Task: estimate the GGA-PBEsol result for Bi1 O1 S2 Sb1 (#46).
Answer: cell volume per atom 20.7 Å3/atom

Q: What does PET-MAD-S 1.6 (machine-learned potential) give for Ca2AuP (Fm-3m)?
A: The min. optical phonon freq. at Γ (imag. as negative) is 80.48 1/cm.

Task: estimate the HSE12 result for In3GaSbAs3 (Amm2).
Answer: cell volume per atom 28.3 Å3/atom

Q: What does GGA-PBEsol give for Mg1 V5 (#65) (lattice fixed to that of V5Al)?
A: The min. optical phonon freq. at Γ (imag. as negative) is 138.5 1/cm.